Within r²SCAN+U, Np<sub>2</sub>NaKBr<sub>8</sub> [P-1, #2] is found to have a ΔH<sub>f</sub> of -1.9 eV/atom. C<sub>15</sub>H<sub>10</sub>N<sub>2</sub>O [P-1, #2] was studied in r²SCAN+rVV10, where its average atomic basin volume of carbon from Bader analysis equals 10.1 Å3, its average atomic basin volume of hydrogen from Bader analysis equals 6.5 Å3, its average atomic basin volume of oxygen from Bader analysis equals 14.1 Å3 and its average atomic basin volume of nitrogen from Bader analysis equals 22.6 Å3. Within r2SCAN meta-GGA, VZrBa<sub>2</sub>S<sub>6</sub> [Fm-3m, #225] is found to have a ΔH<sub>f</sub> of -1.8 eV/atom. La3GaI3 [I4132] was studied in r²SCAN+rVV10, where its ε<sub>1</sub> at 633 nm equals 5.0 and its imaginary part of the dielectric function at 633 nm equals 6.6. AgBa<sub>6</sub>O<sub>2</sub> [C2/c, #15] was studied in r²SCAN+rVV10, where its average volume per atom equals 45 A^3/atom. Within HSE06 hybrid DFT, Bi<sub>2</sub>Ac<sub>5</sub>O<sub>10</sub>Cl [C2/m, #12] is found to have a calculated direct band gap of 4.09 eV, a calculated energy gap including spin-orbit interaction of 3.76 eV and a calculated min. direct gap (incl. SOC) of 3.95 eV. Within r2SCAN meta-GGA, In<sub>3</sub>Ta<sub>4</sub>Zr<sub>2</sub>C<sub>3</sub> [C2/c, #15] is found to have a number of 5p electrons per indium atom in filled states of 2.2, a centroid of the occupied In 5p PDOS (E<sub>F</sub> = 0) of -3.42 eV, a number of 2p electrons per carbon atom in filled states of 3.2 and a centroid of the occupied C 2p PDOS (E<sub>F</sub> = 0) of -4.75 eV. Within HSE06 hybrid DFT, K2ThW3O12 [R-3m] is found to have a calculated direct band gap of 3.72 eV, a calculated energy gap including spin-orbit interaction of 3.34 eV and a calculated min. direct gap (incl. SOC) of 3.34 eV. TiMnCu<sub>2</sub>S<sub>4</sub> [I-42m, #121] was studied in r2SCAN meta-GGA, where its abs(C<sub>Q</sub>) for Mn equals 13.4 MHz, its frequency of the uppermost Mn NQR line equals 4.02 MHz, its V<sub>zz</sub> at the Ti nucleus equals -0.153 ×10²¹ V/m², its titanium electric field gradient (EFG) asymmetry parameter equals 0.01, its abs(C<sub>Q</sub>) for Ti equals 0.915 MHz and its frequency of the uppermost Ti NQR line equals 0.196 MHz. Hf [Cmcm, #63] was studied in r2SCAN meta-GGA, where its ⟨q<sub>Bader</sub>⟩(Hf) equals 0.00 e. Within r2SCAN meta-GGA, Zn<sub>3</sub>Ir<sub>2</sub>La<sub>2</sub> [C2/m, #12] is found to have an unscreened Drude plasma energy of 3.37 eV, a lowest of the three principal unscreened plasma energies of 2.77 eV, a lowest plasmon excitation energy of 13.02 eV, a solar energy absorption of an opaque layer of 45 %, a visible light transmittance of a 10 nm film of 27 % and a bandwidth of hyperbolic dispersion of 0.00 eV. Ni<sub>4</sub>Y<sub>3</sub>Ca<sub>3</sub> [Amm2, #38] was studied in r2SCAN meta-GGA, where its imaginary part of the dielectric constant due to interband transitions at 3 eV equals 10 and its imaginary part of the dielectric constant due to interband transitions at 5 eV equals 3.0. Within r2SCAN meta-GGA, GaAu<sub>4</sub>Sb [P-1, #2] is found to have an elastic constant C<sub>44</sub> of 28.8 GPa, an elastic constant C<sub>55</sub> of 19.8 GPa, an elastic constant C<sub>66</sub> of 13.4 GPa, an elastic constant C<sub>14</sub> of -0.5 GPa, an elastic constant C<sub>15</sub> of 11.5 GPa and an elastic constant C<sub>16</sub> of 3.5 GPa. Zn<sub>2</sub>Pt<sub>3</sub>Sc<sub>3</sub> [P6<sub>3</sub>/mcm, #193] was studied in r2SCAN meta-GGA, where its R at λ = 450 nm equals 43 %, its R at λ = 550 nm equals 55 %, its R at λ = 633 nm equals 60 % and its R at λ = 650 nm equals 62 %. The 121Sb Mössbauer effect in InPd<sub>9</sub>Sb<sub>2</sub> [P4/mmm, #123] was studied in r2SCAN meta-GGA, where its isomer shift (IS) at the Sb site relative to InSb equals 0.53 mm/s, its electric quadrupole interaction parameter eQV_zz for antimony equals -0.64 mm/s, its V<sub>zz</sub> at the Sb nucleus equals 1.45 ×10²¹ V/m² and its antimony electric field gradient (EFG) asymmetry parameter equals 0.00. Within r2SCAN meta-GGA, Fe<sub>4</sub>Mn<sub>2</sub>GeSi [P-4m2, #115] is found to have a ⟨q<sub>Bader</sub>⟩(Mn) of 0.35 e, a ⟨q<sub>Bader</sub>⟩(Fe) of 0.04 e, a ⟨q<sub>Bader</sub>⟩(Ge) of -0.48 e and a ⟨q<sub>Bader</sub>⟩(Si) of -0.38 e.